DFT results

Ta5V in No. 65, (010) in-plane biaxial strain of +1.5% / HSE06 / lowest zone-center optical phonon frequency (negative if imaginary) 70.97 cm^-1
CaMg2PAs in No. 156 / PET-OMat-S (machine-learned potential) / lowest zone-center optical phonon frequency (negative if imaginary) 129.8 cm^-1 / average κ_L at room temperature 4.625 W/mK / in-plane (⊥ c) lattice thermal conductivity at room temperature 5.002 W/mK / lattice thermal conductivity in the c direction at room temperature 3.870 W/mK / mean κ_lat of the monoisotopic crystal at room temperature 4.681 W/mK
galena (PbS), +4.5% shear deformation between [110] and [001] / r2SCAN+rVV10 / lowest zone-center optical phonon frequency (negative if imaginary) 37.26 cm^-1
BaCaMo4O8 in Amm2, +3.6% uniaxial strain along [001] / r2SCAN / lowest zone-center optical phonon frequency (negative if imaginary) 84.92 cm^-1
MgGeO3 in No. 11 / SevenNet-0+D3(BJ) (machine-learned potential) / lowest zone-center optical phonon frequency (negative if imaginary) 82.34 cm^-1
TlAsSe2 in No. 160 / HSE06 / lowest zone-center optical phonon frequency (negative if imaginary) -28.96 cm^-1
GaSeCl in No. 11 / PET-OMat-S+D3(BJ) (machine-learned potential) / lowest zone-center optical phonon frequency (negative if imaginary) 58.56 cm^-1
TlCdFBr2 in No. 11, (001) in-plane biaxial strain of +1% / r2SCAN+rVV10 / lowest zone-center optical phonon frequency (negative if imaginary) 35.89 cm^-1
ordered GaP0.5Sb0.5 in No. 122 / r2SCAN / lowest zone-center optical phonon frequency (negative if imaginary) 74.98 cm^-1 / average κ_L at room temperature 27.09 W/mK / in-plane (⊥ c) lattice thermal conductivity at room temperature 27.86 W/mK / lattice thermal conductivity in the c direction at room temperature 25.57 W/mK / mean κ_lat of the monoisotopic crystal at room temperature 28.21 W/mK
RbK2H2F in No. 139, (001) in-plane biaxial strain of +1.5% / PBEsol / lowest zone-center optical phonon frequency (negative if imaginary) 61.46 cm^-1 / mean electronic dielectric constant ε_∞ 2.580 / static refractive index n(0) averaged over directions 1.606 / optical anisotropy Δn (n_e − n_o) 0.001
BaInAlTe4 in P4/nbm / r2SCAN / lowest zone-center optical phonon frequency (negative if imaginary) 31.57 cm^-1 / average κ_L at room temperature 1.607 W/mK / in-plane (⊥ c) lattice thermal conductivity at room temperature 1.303 W/mK / lattice thermal conductivity in the c direction at room temperature 2.214 W/mK / mean κ_lat of the monoisotopic crystal at room temperature 1.620 W/mK
Ag2AsS3 in No. 44 / LDA / lowest zone-center optical phonon frequency (negative if imaginary) 38.42 cm^-1